First-principles data

vdW-DF-cx gives AlNaCs2Br3F3 (#42) (remark: doubtful: it includes the strain energy of another functional's geometry) an energy relative to the composition-weighted average of Cs2NaAlF6 and Cs2NaAlBr6 in their Fm-3m forms of 50.65 meV/atom.